- Cu2HgSnS4 (Pmn21, #31): DFT-r2SCAN shear modulus 25.0 GPa, Young's modulus 67.0 GPa, Poisson ratio 0.34, density 5.59 g/cm³, hydrostatic bulk modulus 70.1 GPa, universal anisotropy index 0.33 [experiment: Cu2HgSnS4 (tetragonal, I-42m): density 5.66 g/cm³ (from X-ray cell)]
- Au4GaBi5 (C2/m): r2SCAN+rVV10 volume 25.3 Å³ per atom
- Sc2MgCu2 (P4/mbm, #127): DFT-r2SCAN shear modulus 21.7 GPa, Young's modulus 59.6 GPa, Poisson ratio 0.37, density 4.40 g/cm³, hydrostatic bulk modulus 79.0 GPa, universal anisotropy index 0.24
- ScRu3Ga2 (Cmmm, #65): DFT-r2SCAN mean interband ε2 from 800 to 2500 nm 28
- LaMnCoP2 (I-4m2): DFT-r2SCAN states at the Fermi level 0.54 per eV per atom
- CaHoCuS3 (Cmcm, #63): r2SCAN shifted to the HSE06 gap (remark: 4f levels left out) theoretical onset above band gap 0.72 eV, onset of direct absorption at 10 per μm 3.99 eV, direct absorption at 589 nm 0.00 per μm, efficiency of an ideal solar cell 0.5 μm thick by direct absorption 6.1 %
- Sr2MgAg16 (R3m, #160): DFT-r2SCAN mean Bader basin volume (Sr) 20.0 Å³, mean Bader basin volume (Mg) 7.7 Å³, mean Bader basin volume (Ag) 20.9 Å³
- Ca6P3N (R-3): r2SCAN+rVV10 bulk over shear modulus 2.55, longitudinal sound speed 5.51 km/s, transverse sound speed 2.80 km/s, mean sound speed 3.14 km/s, Debye temperature 316 K, minimum lattice thermal conductivity 0.71 W/(m K)